Q: What does ωB97M-V//ωB97X-D3(BJ) give for gaseous ReCl2 (name: rhenium dichloride)?
A: The change in the cation's energy on relaxing from the neutral's geometry is -0.63 eV and the change in the anion's energy on relaxing from the neutral's geometry is -0.02 eV.

Task: estimate the PBEsol ΔSCF on r²SCAN+rVV10 geometries result for a surface O atom (bonded to H and Hf, and to Si of the adsorbate; donating an H bond to Cl; 0.1 Å above the adsorbate-free surface's top heavy atom) beside reacted SiCl4 (split into Cl3Si (on Hf and O) and Cl (on Hf)) on OH-terminated m-HfO<sub>2</sub>(-111) (terminal OH: 2.3 nm⁻², bridging OH: 2.3 nm⁻²) (adsorbed at an areal density of 0.76/nm²) (remark: its lab check passed, but had no case like this; other products may be lower).
Answer: core-level O 1s binding energy (from the vacuum level of the adsorbate-free surface, calibrated to one measured line) 537.78 eV and core-level O 1s binding-energy shift (relative to the substrate's own line) 2.44 eV

Task: estimate the r2SCAN result for RuAl in Pm-3m (under a constant hydrostatic tension of 2 GPa, in tension along [111], other stresses relaxed, stress and strain counted from the hydrostatic state) (remark: not checked against measurements; run without spin, though a magnetic state lies lower at the highest stress; approximate; only a few wavevectors were tested).
Answer: true stress at the first instability (by a soft phonon) 23.0 GPa and engineering tensile strain at the first instability 14.2 %

Q: What does LAK on r²SCAN geometries give for Ge (Fd-3m) with As on 1.85% of the Ge sites (8.1×10²⁰ cm⁻³) (periodic array of neutral dopants, at the undoped r2SCAN lattice, no spin-orbit coupling, conduction band edge taken at L) (remark: not checked against measurements)?
A: The shift on doping of the lowest level into which the conduction band edge splits is -0.132 eV, the spectral weight of the lowest level into which the conduction band edge splits is 90 %, the shift on doping of the second-lowest level into which the conduction band edge splits is 0.448 eV and the spectral weight of the second-lowest level into which the conduction band edge splits is 9 %.

Q: What does r²SCAN + a Boltzmann size-effect model give for cubic zirconium nitride (single-crystalline, specularity parameter p = 0, average over crystal orientations) (remark: not checked against measurements; its bulk resistivity comes from a calculation that missed its lab check; the phonons aren't converged)?
A: The thin-film resistivity at 295 K (5 nm thick) is 20.6 μΩ cm, the thin-film resistivity at 295 K (10 nm thick) is 17.3 μΩ cm, the thin-film resistivity at 295 K (20 nm thick) is 15.6 μΩ cm and the thin-film resistivity at 295 K (50 nm thick) is 14.7 μΩ cm.

Q: What does r²SCAN + a Boltzmann size-effect model give for ThCr2Si2-type ScCo<sub>2</sub>Si<sub>2</sub> (single-crystalline, (111) top surface, I ∥ [1-10], specularity parameter p = 0 at all surfaces) (remark: not checked against measurements; its bulk resistivity comes from a calculation that missed its lab check)?
A: The square-wire resistivity at 295 K (5 nm wide) is 57.0 μΩ cm, the square-wire resistivity at 295 K (10 nm wide) is 37.7 μΩ cm and the square-wire resistivity at 295 K (20 nm wide) is 27.8 μΩ cm.

Q: What does r2SCAN give for an O atom (bonded to 3 Ga; to 4 Ga without the defect; 2.54 Å from the defect) at an O vacancy (charge 0; the missing O was bonded to 3 Ga; nearest metals Ga at 1.5 Å, Ga at 1.6 Å, Ga at 2.2 Å, Ga at 3.4 Å and Ga at 3.5 Å) in Ga<sub>2</sub>O<sub>3</sub> in the amorphous phase (remark: not checked against measurements; a learned potential made the glass; with the core hole its sign may differ)?
A: The initial-state O 1s binding-energy shift (relative to its element's mean in the defect-free film) is -0.06 eV and the initial-state O 1s binding-energy shift (relative to the same atom without the defect) is -0.10 eV.

Task: estimate the r²SCAN+rVV10 result for Sn-alloyed anatase TiO<sub>2</sub> with 7 Sn on the Ti sublattice per 8 formula units (single stress-free SQS cell, P-42m) (remark: not checked against measurements).
Answer: mean bond length of Sn 2.055 Å, shortest bond of Sn 2.031 Å, effective coordination number of Sn 6, largest displacement of Sn from its ideal site 0.03 Å, mean bond length of Ti 1.978 Å and shortest bond of Ti 1.970 Å

Task: estimate the transition-state theory on optB88-vdW//r²SCAN+rVV10 result for RuO4 adsorbed on a full inhibitor layer of pyridine (bound by pyridine → pyridine*; 2.5 per nm²) on bare Ru(0001) slab (1.57 nm² supercell) (remark: not checked against measurements; with estimated vibrations).
Answer: Arrhenius activation energy of molecular desorption (250 °C) 2.37 eV, log10 of the rate constant of molecular desorption in s⁻¹ (150 °C) -10.5, log10 of the rate constant of molecular desorption in s⁻¹ (250 °C) -5.1 and log10 of the rate constant of molecular desorption in s⁻¹ (350 °C) -1.4

Q: What does ωB97M-V//PBE0-D3(BJ) give for the gas-phase reaction BCl2(OSiH3) → BCl2 + OSiH3 (remark: not checked against measurements)?
A: The bond dissociation enthalpy at 298 K is 626.6 kJ/mol, the Gibbs energy of reaction at 298 K and 1 bar is 576 kJ/mol, the Gibbs energy of reaction at 500 K and 1 bar is 540 kJ/mol and the Gibbs energy of reaction at 700 K and 1 bar is 504 kJ/mol.

Task: estimate the ωB97X-D3(BJ) result for gaseous Ga(CH3O)(CH3)2.
Answer: dipole moment 1.68 D

Task: estimate the PBEsol on rescaled r²SCAN geometries result for an isolated [110] nanowire with a diameter of 1.63 nm, made of cubic cobalt disilicide in Fm-3m (63-atom Co<sub>21</sub>Si<sub>42</sub> repeat unit) (remark: not checked against measurements).
Answer: excess energy over the bulk crystal (0 K) 0.392 eV/atom and excess energy per nominal surface area (0 K) 2.05 J/m²

Q: What does rev-vdW-DF2 give for Br_Si in NiSi(111) (Ni/Si-terminated, site depth 4.9 Å) (axis convention b < a < c) (remark: this method missed its lab check on pure metals)?
A: The substitution energy (Br taken from gaseous HBr minus ½ H2, Si returned to solid Si) is 3.02 eV.

Q: What does LAK on r²SCAN geometries give for an O atom (of a hydroxyl; neighbours Ga at 1.87 Å (which has 4 O), In at 2.19 Å (6 O), In at 2.60 Å (5 O); H at 0.993 Å; 0.99 Å from the defect) at interstitial H (charge +1; as a hydroxyl; nearest metals Ga at 2.3 Å, Ga at 2.6 Å, In at 2.7 Å, Ga at 2.9 Å and Ga at 3.1 Å) in low-density amorphous InGaZnO<sub>4</sub> (4.75 g/cm³) (remark: such values missed their lab check; a learned potential made the glass; includes a lasting rearrangement of the glass)?
A: The quadrupole coupling C_Q of ¹⁷O is -5.10 MHz and the field-gradient asymmetry η is 0.67.

Task: estimate the r2SCAN result for the N_O defect in a-In-Ga-O (In/Ga = 2/1) (charge state 0, N–Ga bond length 1.88 Å, N–In bond lengths 2.13 and 2.21 Å) (remark: a learned potential made the glass).
Answer: Bader charge of that N -1.17 e

Task: estimate the ωB97M-V//ωB97X-D3(BJ) result for bond cleavage in isolated As(CF<sub>3</sub>)<sub>2</sub>⁻ giving As(CF<sub>3</sub>) + CF<sub>3</sub>⁻ (remark: not checked against measurements).
Answer: dissociation energy at 0 K 3.29 eV